Simulation summary

Crystal & Method & Length of the breaking N-O bond in the transition state [Å] & Magnitude of the imaginary vibrational wavenumber at the saddle point, slab kept rigid [cm⁻¹] & net Bader charge on the adsorbate in the activated complex [e] & ZPE difference between transition state and initial state [eV] \\
\hline
the reaction NO* → N* + O* on Al-terminated Ni2Al3(10-11) & rev-vdW-DF2 & 1.82 & 414 & -2.78 & -0.03 \\